First-principles data

1. rhombohedral MgBe2Zn2S5 (space group R3m, rhombohedral): PBEsol (remark: doubtful) me* 0.43 m_0
2. cubic Pt7Ga (space group Fm-3m, cubic): PBEsol Hill shear modulus 70.14 GPa, aggregate Young's modulus Y (VRH) 193.6 GPa, elastic stiffness constant C11 341.2 GPa, elastic stiffness constant C12 231.8 GPa, elastic stiffness constant C44 82.85 GPa, Poisson's ratio from the Hill-averaged bulk and shear moduli 0.380